Calculated properties

* Ca2Mg6Y (P6/mmm), neutral Mg vacancy, 27-atom cell: PBEsol density of states within about 0.4 eV of the Fermi energy 0.857 states/eV per atom
* Ti₂NbSn (#40): r2SCAN density of states within about 0.4 eV of the Fermi energy 1.289 states/eV per atom
* Ti₃Ta₂NbRu₆ (#107), V_Ti⁰ center (site 3 of 3), 24-atom cell: PBEsol density of states within about 0.4 eV of the Fermi energy 0.608 states/eV per atom
* A15 V₃Sb (#223), As_Sb center, 1 in 8: r2SCAN density of states within about 0.4 eV of the Fermi energy 0.696 states/eV per atom
* TiMnGaC (#187), B_C center, 1 in 8: r2SCAN density of states within about 0.4 eV of the Fermi energy 0.541 states/eV per atom, spin polarisation near the Fermi level 6.69 %, total spin moment per cell 16.75 Bohr magnetons, max. atomic spin moment ms 2.358 Bohr magnetons
* Ti₃Co₂Pd₂As₄ (#6), Ir_Pd center (10-fold site), 1 in 6: r2SCAN density of states within about 0.4 eV of the Fermi energy 0.646 states/eV per atom
* PtNiCu2 (I-4m2), neutral Pt vacancy, 32-atom cell: PBEsol density of states within about 0.4 eV of the Fermi energy 1.179 states/eV per atom, spin polarisation near the Fermi level -10.09 %, total spin moment per cell 1.575 Bohr magnetons, max. atomic spin moment ms 0.158 Bohr magnetons
* Pd₅Au₂Cu (#55): r2SCAN density of states within about 0.4 eV of the Fermi energy 0.981 states/eV per atom
* Ni₆InSn (#187): HSEsol density of states within about 0.4 eV of the Fermi energy 0.538 states/eV per atom
* In₅N₃P₂ (#160), V_P⁰ center (site 1 of 2), 30-atom cell: LDA density of states within about 0.4 eV of the Fermi energy 0.149 states/eV per atom
* LaCr₂SiGeC (#99): HSE06 density of states within about 0.4 eV of the Fermi energy 0.348 states/eV per atom, spin polarisation near the Fermi level 5.50 %, max. atomic spin moment ms 1.935 Bohr magnetons
* NbTi₂Si₂C₅ (#156): vdW-DF2 density of states within about 0.4 eV of the Fermi energy 0.332 states/eV per atom
* Sc3RhPt3 (R-3): HSE06 density of states within about 0.4 eV of the Fermi energy 0.376 states/eV per atom
* Y₂Ir₃NiAl₄ (#115), Niᵢ⁰ center, 30-atom cell: PBEsol (remark: doubtful: it relaxed to a cell whose proportions differ from the given one's by over 8%) density of states within about 0.4 eV of the Fermi energy 0.524 states/eV per atom
* SnGe5Si8 (R3m): HSE06 density of states within about 0.4 eV of the Fermi energy 0.049 states/eV per atom
* Y3Zn2Ga (P-3m1), neutral Ga vacancy, 36-atom cell: r2SCAN density of states within about 0.4 eV of the Fermi energy 0.724 states/eV per atom